Calculated properties

At the r2SCAN+rVV10 with HSE06 band edges level, I41/amd Mo2N(100) on Fm-3m BaF2(111) (remark: this method failed a lab check: a barrier's change between two metals on one substrate) shows a φBn of 2.33 eV and a φBp of 6.51 eV.

According to r2SCAN+rVV10, Pd (001)/Ca-ended CaSnO3 (010) (remark: this method failed a lab check: a work of adhesion's change between two substrates) has an ideal work of separation (W_sep) of 1.24 J m-2, a work of adhesion (lesser of the work of separation and twice the metal surface energy) of 1.24 J m-2 and a Young contact angle θY of 114 °.

According to r2SCAN+rVV10, trigonal SiTe2 (10-10)/monoclinic TaS3 (10-1) has a separation work of 0.12 J m-2, a minimum distance across the interface d_min of 3.50 Å and a contact potential difference Φ(SiTe2) − Φ(TaS3) of -0.17 eV.

At the r2SCAN meta-GGA level, ZrO2 covered by crystalline Ni3W, interfacial oxygen 4.5 nm⁻² (remark: a learned potential made the glass; this method failed its lab check) shows an effective work function of 4.630 eV.